{"formula": "Sb2S6O21", "sg": "P-1", "case": "Mg on Sb's site, site 2i at 0.24 0.08 0.74, in the growth that favours it most", "xc": "r²SCAN+rVV10 with HSE06 band edges", "remark": "further charges may be stable", "formation energy in the 0 charge state with the Fermi level at the valence band maximum [eV]": 1.28, "formation energy in the -1 charge state with the Fermi level at the valence band maximum [eV]": 3.26}
{"formula": "Ba2SnS4 (110) surface", "sg": "Ama2", "case": "S-terminated, with S and S beneath", "xc": "r²SCAN+rVV10", "occupied surface-state level above the bulk VBM [eV]": 0.14, "isotropic part of the surface stress tensor (positive for tension) [N/m]": 0.5}
{"formula": "BaIrZnGa2 (100) surface", "sg": "P4/mmm", "case": "terminated by a half-occupied layer of BaGa, with IrZnGa beneath", "xc": "r2SCAN", "work function [eV]": 2.51}
{"formula": "BaAgSeF", "sg": "P4/nmm", "case": "(101) surface, ending in Se over AgF, from the bulk band edges", "xc": "r2SCAN", "electron affinity (EA) [eV]": 3.23}
{"formula": "La2NiIrZn4 (001) surface", "sg": "Amm2", "case": "La-terminated, with 2 Zn beneath", "xc": "r2SCAN", "work function [eV]": 2.55}
{"formula": "SbSe2 (010) surface", "sg": "C2/m", "case": "SbSe2-terminated, with SbSe2 beneath, from the bulk band edges", "xc": "HSE06", "electron affinity (EA) [eV]": 4.16}
{"formula": "HfZr3O8", "sg": "P-1", "case": "neutral O vacancy, site 2i at 0.05 0.98 0.38, O-rich", "xc": "r2SCAN", "formation energy E_f [eV]": 6.54}
{"formula": "BaCu2Si2O7", "sg": "Pnma", "case": "(001) surface, ending in 2 O over BaO2 (out of BaSi2O2), O, 2 Si (out of BaSi2O2) and 2 Cu, from the bulk band edges", "xc": "HSE06", "electron affinity (EA) [eV]": 4.07}
{"formula": "MnCo3Ga2", "sg": "Cmmm", "case": "(001) surface, ending in half a plane of Co over MnGa2", "xc": "r2SCAN", "vertical relaxation of surface cobalt (negative towards the centre of the slab) [Å]": -0.05}
{"formula": "Rb3NaTiO4", "sg": "P21/c", "case": "(100) surface, ending in Rb over O", "xc": "r2SCAN", "vertical relaxation of surface rubidium (negative towards the centre of the slab) [Å]": -0.19}
{"formula": "TbPtSb", "sg": "F-43m", "case": "V_{Sb}, in the growth that favours it most", "xc": "r²SCAN with HSE06 band edges", "remark": "further charges may be stable", "defect formation energy at mid-gap [eV]": 2.97}
{"formula": "Ruddlesden–Popper Sr3Ti2O7", "sg": "I4/mmm", "case": "O_{i}", "xc": "r²SCAN with HSE06 band edges", "zero-phonon line energy E_ZPL for capture of a hole by the defect with charge -2 [eV]": 2.06, "structural relaxation energy after a defect of charge -2 captures a hole [eV]": 1.06, "mean phonon energy ħω for hole capture at q = -2 [meV]": 41, "lower limit of the Huang-Rhys parameter for hole capture at q = -2": 25.8, "ΔE_b (classical, nonradiative hole capture, q = -2) [eV]": 0.23, "emission peak energy for radiative hole capture in charge state -2 [eV]": 0.99}
{"formula": "A-type lanthanum oxide", "case": "Y_{La}-N_{O} pair", "xc": "HSE06", "association energy (positive if bound) for E_F at midgap [eV]": 0.00, "association energy (positive if bound) for neutral pair from neutral constituents [eV]": 0.05}
{"formula": "AmBr2F", "sg": "Cm", "xc": "r²SCAN+rVV10", "enthalpy of formation [eV/atom]": -2.60}
{"formula": "Ni3Sn (010) surface", "sg": "Pmmn", "case": "terminated by a half-occupied layer of Ni, with NiSn beneath", "xc": "r2SCAN", "vertical relaxation of surface nickel (negative towards the centre of the slab) [Å]": -0.33}
{"formula": "LaHAt2", "sg": "P63/mmc", "xc": "r²SCAN+rVV10", "hull distance [meV atom⁻¹]": 0.0, "density [g/cm^3]": 7.37, "spin-orbit-corrected formation energy per atom [eV/atom]": -1.225}
{"formula": "lautite (CuAsS)", "case": "(201) surface plane, Cu-terminated, with As beneath", "xc": "r2SCAN", "work function [eV]": 4.61}
{"formula": "hcp titanium", "case": "vacancy-mediated Pd diffusion on the Ti sublattice", "xc": "r2SCAN", "migration barrier in the (0 0 1) plane [eV]": 0.80, "maximum E_saddle among steps that move the dopant [eV]": 0.80, "upper limit on E_mig for 3D diffusion [eV]": 0.89, "diffusional activation energy [eV]": 3.02, "E_f^vac [eV]": 2.34, "solute-vacancy binding energy (positive when binding is favorable) [eV]": 0.12}
{"formula": "HgZn2Te3", "sg": "Cc", "case": "Fe_{Zn}, site 4a at 0.0 0.42 0.0, in the growth that favours it most", "xc": "r²SCAN+rVV10 with HSE06 band edges", "remark": "further charges may be stable", "defect formation energy at mid-gap [eV]": 0.40}
{"formula": "C", "sg": "Fd-3m", "case": "Al on C's site, in the growth that favours it most", "xc": "r²SCAN with HSE06 band edges", "defect formation energy at mid-gap [eV]": 6.79}
{"formula": "BaCoF5 (110) surface", "sg": "P212121", "case": "terminated by a half-occupied layer of F, with F, F, 2 F and BaCoF2 beneath, from the bulk band edges", "xc": "r²SCAN+U", "ionization potential [eV]": 8.63}
{"formula": "K2ThSeS2", "sg": "C2/m", "case": "N_{S}", "xc": "r²SCAN+rVV10 with HSE06 band edges", "remark": "further charges may be stable", "ε(2+/+) − E_v [eV]": 0.62, "E_c − ε(2+/+) [eV]": 3.04, "ε(+/-) − E_v [eV]": 1.20, "E_c − ε(+/-) [eV]": 2.47}
{"formula": "Ga2TeSe2", "sg": "I41md", "case": "Se_{Ga}", "xc": "r²SCAN+rVV10 with HSE06 band edges", "remark": "further charges may be stable", "zero-phonon line for electron capture in charge state 0 [eV]": 1.57, "Franck–Condon shift for electron capture at charge 0 [eV]": 0.48, "⟨ħω⟩ (e⁻ capture, initial q = 0) [meV]": 19, "lower bound on the HR factor for electron capture at charge 0": 25.9, "classical electron capture barrier for charge state 0 [eV]": 0.61, "luminescence band maximum for radiative capture of an electron by the defect with charge 0 [eV]": 1.09}
{"formula": "Sr3Mg2Cu2Sb4 (10-11) surface", "sg": "P-3m1", "case": "Cu-terminated, with Sb, Sr, Mg and Sb beneath", "xc": "r²SCAN+rVV10", "isotropic part of the surface stress tensor (positive for tension) [N/m]": 0.1}
{"formula": "ordered Sr0.25Ca0.75Te", "sg": "Cmmm", "case": "I_{Te}, site 4i at 0 0.25 0", "xc": "r²SCAN+rVV10 with HSE06 band edges", "ε(+/0) − E_v [eV]": 2.27, "E_c − ε(+/0) [eV]": 0.04}
{"formula": "Ru2TiSi", "sg": "Fm-3m", "case": "(100) surface, ending in half a plane of Ru over TiSi, from the bulk band edges", "xc": "r2SCAN", "electron affinity (EA) [eV]": 3.17}
{"formula": "Y2O3", "case": "Li migration by the interstitial mechanism, bixbyite, charge +1", "xc": "r2SCAN", "remark": "this method missed its lab check", "energy barrier for migration in three dimensions [eV]": 0.80}
{"formula": "ScAs3S6 (10-1) surface", "sg": "P21/m", "case": "As-terminated, with S and S beneath, from the bulk band edges", "xc": "HSE06", "ionization potential [eV]": 5.39}
{"formula": "Gd3TaO7", "sg": "P-1", "xc": "r2SCAN", "enthalpy of formation [eV/atom]": -3.63}
{"formula": "monoclinic ZrO2", "sg": "P21/c", "case": "vacancy of O next to a vacancy of Zr", "xc": "PBE0", "remark": "the host may rearrange around v_O–v_Zr(0)", "ε(0/2-) − E_v [eV]": 2.04}
{"formula": "Ag2Al2SeS3", "sg": "C2", "case": "F on Se's site", "xc": "r²SCAN with HSE06 band edges", "ε(+/-) − E_v [eV]": 2.16, "E_c − ε(+/-) [eV]": 0.75}
{"formula": "Si2N2O", "case": "Cl migration by the interstitial mechanism, orthorhombic, charge -1", "xc": "RPA+ on r²SCAN's orbitals", "remark": "this method missed its lab check", "ΔE_m ([0 0 1] direction) [eV]": 0.62}